r2SCAN predicts that Pt2AgAu (P2/m) has an electronic DOS in a window of about ±0.2 eV centered on the Fermi energy of 0.442 states/eV per atom and an average Fermi velocity of 6.928 10⁵ m/s.
PBEsol predicts that InCu3O2 (R-3m) has an electronic DOS in a window of about ±0.2 eV centered on the Fermi energy of 0.077 states/eV per atom, a polycrystalline shear modulus in the Voigt-Reuss-Hill approximation of 9.82 GPa, an E_Hill of 27.89 GPa, a C11 of 76.56 GPa, a C12 of 40.61 GPa and a C13 of 51.20 GPa.
optB88-vdW predicts that HfNbInC (P-3m1) has an electronic DOS in a window of about ±0.2 eV centered on the Fermi energy of 0.284 states/eV per atom.
LDA predicts that Au2Ag (Immm) has an electronic DOS in a window of about ±0.2 eV centered on the Fermi energy of 0.270 states/eV per atom and an average Fermi velocity of 11.70 10⁵ m/s.
vdW-DF3-opt1 predicts that ZrNiGe2 (P4/nmm) has an electronic DOS in a window of about ±0.2 eV centered on the Fermi energy of 0.637 states/eV per atom.
AM05 gives PdCuAl2 (P4/mmm) an electronic DOS in a window of about ±0.2 eV centered on the Fermi energy of 0.197 states/eV per atom and an average Fermi velocity of 11.54 10⁵ m/s.
WC gives MnGa (Cmcm) an electronic DOS in a window of about ±0.2 eV centered on the Fermi energy of 0.727 states/eV per atom, an average Fermi velocity of 3.563 10⁵ m/s, a spin polarization near EF of -21.47 % and a largest on-site spin moment of 2.836 Bohr magnetons.
r2SCAN predicts that Ba3LaO4 (C2/m) (biaxial ε∥ = -3%, (001) plane) has an electronic DOS in a window of about ±0.2 eV centered on the Fermi energy of 0.222 states/eV per atom, an E_strain of 18.89 meV/atom and an average in-plane stress (tensile positive) of -5.315 GPa.
HSEsol predicts that Bi2Te3-type diindium tritelluride has an electronic DOS in a window of about ±0.2 eV centered on the Fermi energy of 0.182 states/eV per atom.
rMS-RPBEl gives Zn5AuCu2 (I4/mmm) an electronic DOS in a window of about ±0.2 eV centered on the Fermi energy of 0.232 states/eV per atom.
r2SCAN gives NbIr3 (Pm-3m) (+2% uniaxial deformation along [111]) an electronic DOS in a window of about ±0.2 eV centered on the Fermi energy of 0.355 states/eV per atom, an average Fermi velocity of 6.450 10⁵ m/s, an E_strain of 11.15 meV/atom and a uniaxial stress (tension positive) of 11.85 GPa.
LAK gives TiPtNiZn (I-4m2) (-2.25% uniaxial strain along [100], other dimensions held) (remark: doubtful: the average over energy may be far from the value at the Fermi level itself, and can even change the other way) an electronic DOS in a window of about ±0.2 eV centered on the Fermi energy of 0.348 states/eV per atom.
LDA predicts that ScCoFeGe2 (I-4m2) has an electronic DOS in a window of about ±0.2 eV centered on the Fermi energy of 0.611 states/eV per atom, a polycrystalline shear modulus in the Voigt-Reuss-Hill approximation of 72.66 GPa, an E_Hill of 189.5 GPa, a C11 of 237.1 GPa, a C12 of 119.7 GPa and a C13 of 118.7 GPa.
LDA gives Ti2NbRh3 (P4/mmm) an electronic DOS in a window of about ±0.2 eV centered on the Fermi energy of 1.024 states/eV per atom.
LAK gives Pd5Al (C2/m) an electronic DOS in a window of about ±0.2 eV centered on the Fermi energy of 0.691 states/eV per atom.
r²SCAN+rVV10 predicts that HgMn3STe3 (Amm2) (keeping the HgZn3STe3 lattice) has an electronic DOS in a window of about ±0.2 eV centered on the Fermi energy of 0.084 states/eV per atom, a spin polarization near EF of 26.74 % and a largest on-site spin moment of 4.487 Bohr magnetons.
PBEsol gives Hf2Al (P63/mmc) (keeping the Nb2Al lattice) an electronic DOS in a window of about ±0.2 eV centered on the Fermi energy of 0.758 states/eV per atom, a ħω_p (directional average) of 4.542 eV, an in-plane Drude plasma frequency of 4.080 eV, a Drude plasma frequency for light polarized along c of 5.349 eV, a ρ × λ (directional average) of 10.34 10⁻¹⁶ Ω m² and a ρ0λ within the basal plane of 12.63 10⁻¹⁶ Ω m².
HSE06 gives RhPdCuAl (F-43m) (biaxial ε∥ = +1%, (111) plane) an electronic DOS in a window of about ±0.2 eV centered on the Fermi energy of 0.161 states/eV per atom, an average Fermi velocity of 10.03 10⁵ m/s, an E_strain of 2.721 meV/atom and an average in-plane stress (tensile positive) of 3.263 GPa.
PBEsol predicts that TaIr2 (Cmcm) has an electronic DOS in a window of about ±0.2 eV centered on the Fermi energy of 0.704 states/eV per atom, a polycrystalline shear modulus in the Voigt-Reuss-Hill approximation of 149.8 GPa, an E_Hill of 387.6 GPa, a ħω_p (directional average) of 4.118 eV, a ρ × λ (directional average) of 12.45 10⁻¹⁶ Ω m² and a Poisson's ratio (Hill) of 0.294.
HSE06 gives PtPdIn (C2/m) an electronic DOS in a window of about ±0.2 eV centered on the Fermi energy of 0.239 states/eV per atom.
r2SCAN gives Co3In2B2 (Cmmm) an electronic DOS in a window of about ±0.2 eV centered on the Fermi energy of 0.303 states/eV per atom, a spin polarization near EF of -15.50 % and a largest on-site spin moment of 1.205 Bohr magnetons.
PBEsol predicts that Mg4PdAl (I422) has an electronic DOS in a window of about ±0.2 eV centered on the Fermi energy of 0.323 states/eV per atom.
r²SCAN-L gives Rh2CuSn (P4/mmm) an electronic DOS in a window of about ±0.2 eV centered on the Fermi energy of 0.652 states/eV per atom and an average Fermi velocity of 2.679 10⁵ m/s.
PBEsol gives HfNbNi (Ima2) (keeping the TaNbNi lattice) an electronic DOS in a window of about ±0.2 eV centered on the Fermi energy of 0.941 states/eV per atom, a ħω_p (directional average) of 3.606 eV and a ρ × λ (directional average) of 11.73 10⁻¹⁶ Ω m².
BLYP predicts that In2Al2N3As (Pm) has an electronic DOS in a window of about ±0.2 eV centered on the Fermi energy of 0.195 states/eV per atom.
PBEsol predicts that Zr4CN3 (R-3m) (under +1.5% shear between [0001] and [1-100]) has an electronic DOS in a window of about ±0.2 eV centered on the Fermi energy of 0.298 states/eV per atom, an E_strain of 1.601 meV/atom and a shear stress τ of 2.848 GPa.
r2SCAN predicts that ZrTiAl6 (P-6m2) has an electronic DOS in a window of about ±0.2 eV centered on the Fermi energy of 0.566 states/eV per atom.
PBEsol+SOC gives WNi (P4/mmm) (keeping the WIr lattice) an electronic DOS in a window of about ±0.2 eV centered on the Fermi energy of 1.078 states/eV per atom and a largest on-site spin moment of 0.000 Bohr magnetons.
LDA predicts that Nb4Ni (Fmmm) (at 12 GPa) has an electronic DOS in a window of about ±0.2 eV centered on the Fermi energy of 0.919 states/eV per atom.
PBEsol predicts that Ni3Sn-type Ti3In has an electronic DOS in a window of about ±0.2 eV centered on the Fermi energy of 0.991 states/eV per atom and a relative total energy (Pm-3m phase taken as zero) of -6.22 meV/atom.
PBEsol gives CaYSeS (R3m) an electronic DOS in a window of about ±0.2 eV centered on the Fermi energy of 0.342 states/eV per atom and an average Fermi velocity of 6.363 10⁵ m/s.
LDA predicts that ScZrN (P-6m2) has an electronic DOS in a window of about ±0.2 eV centered on the Fermi energy of 0.358 states/eV per atom.